First-principles data

LiCo2F6 in C2 by r2SCAN+U → density 4.18 g/cm³
wolframite-type InO4V in P2/c, #13 by PBEsol → density 5.81 g/cm³, energy above competing phases 46 meV/atom; vs measured: InO4V (phase not stated): density 4.61 g/cm³ (crystalline phase)
Zr2PtSb4 in P21/m by r2SCAN+rVV10 → density 9.02 g/cm³, energy above competing phases 91 meV/atom, cohesive energy 4.84 eV/atom, states at Fermi level 0.37 per eV per atom
P4Sr3Y2 in R3, #146 by r2SCAN → density 3.92 g/cm³, energy above competing phases 133 meV/atom, cohesive energy 4.42 eV/atom
AgIrS2 in P2_1/m, #11 by r2SCAN → density 7.70 g/cm³, energy above competing phases 0 meV/atom
In2SbSe5 in C2/m, #12 by r2SCAN+rVV10 → density 5.97 g/cm³, energy above competing phases 11 meV/atom, cohesive energy 3.21 eV/atom
CaSe3Zr in P2_1/m, #11 by r2SCAN → density 4.38 g/cm³, cohesive energy 4.90 eV/atom
As6Ge2NbTa in P2/m, #10 by r2SCAN+rVV10 → density 7.09 g/cm³, energy above competing phases 80 meV/atom, cohesive energy 4.46 eV/atom, states at Fermi level 0.13 per eV per atom
MnO3 in Ama2, #40 by r2SCAN → density 2.98 g/cm³, energy above competing phases 392 meV/atom, cohesive energy 4.04 eV/atom
Au5MoP4 in P4/mmm, #123 by r2SCAN+rVV10 → density 11.28 g/cm³, energy above competing phases 253 meV/atom, cohesive energy 3.89 eV/atom, states at Fermi level 0.28 per eV per atom
Li2C2O4·8H2O in P-1 by r2SCAN+rVV10 → density 1.69 g/cm³, cohesive energy 4.03 eV/atom
MnNbP in Pnma, #62 by r2SCAN → density 7.34 g/cm³, energy above competing phases -68 meV/atom, cohesive energy 5.21 eV/atom, states at Fermi level 0.51 per eV per atom